Calculated properties

AgCdAlTe3 (Cm), (001) in-plane biaxial strain of +1.6%, no out-of-plane cell relaxation by hybrid DFT (HSE06) => average nearest-neighbor distance 2.700 Å, d_min(Cd–first shell) 2.842 Å, longest Cd–neighbour distance in the first coordination sphere 2.907 Å
Zn8SSe2Te5 (Pmm2) by DFT (r2SCAN) => ΔH_f -0.66 eV/atom
ScTaCo4Ga2 (P-6m2) by DFT (r2SCAN) => V/N 14.0 Å^3/atom
cubic SrNbO3, P = 10 GPa by LAK => DOS within ~0.2 eV of E_F 0.230 states/eV per atom
B2 CuTi (Pm-3m) by DFT (LDA) => net spin moment 0.21 μB/atom
C14H14N4O4 (P-1) by DD-PBE0 => calculated minimum vertical band gap 4.884 eV
MgPb2ZnSe4 (I-4) by hybrid DFT (HSE06) => calculated minimum vertical band gap 2.304 eV, hole effective mass (harmonic mean over directions) 0.649 m_0
COS (R3m), -1% biaxial strain in the (10-10) plane by rVV10 => V/N 19.9 Å^3/atom
BeHg3S4 (I-42m) by DFT (PBEsol) => hole effective mass (harmonic mean over directions) 0.163 m_0, VRH shear modulus G 23.02 GPa, E_Hill 62.06 GPa, elastic stiffness coefficient c11 87.78 GPa, elastic stiffness coefficient c12 58.89 GPa
NbF4 (I4/mmm), (001) biaxial strain, ε = +1% by HISS => DOS within ~0.2 eV of E_F 0.280 states/eV per atom
Eu3SnZnTe5 (R3m), +3% biaxial strain in the (0001) plane, other dimensions held by DFT (r2SCAN) (remark: doubtful: the average over energy may be far from the value at the Fermi level itself, and can even change the other way) => DOS within ~0.2 eV of E_F 1.212 states/eV per atom, spin polarization near E_F 94.65 %
MgScAg2 (P4/mmm) by r2SCAN+SOC => DOS within ~0.2 eV of E_F 0.544 states/eV per atom, mean Fermi speed 6.039 10⁵ m/s